According to SevenNet-l3i5 (machine-learned potential), monoclinic aluminum tantalate [Cm] (Cm ordering, 50% unlike pairs) has a ΔE relative to the Cmc21 configuration of -27.88 meV per atom.